Calculated properties

## gaseous NiH(dmamp), name: (1-dimethylamino-2-methyl-2-propoxo)hydridonickel
ωB97M-V//ωB97X-D3(BJ) results
change in anion energy upon geometry optimization from the neutral structure: -0.31 eV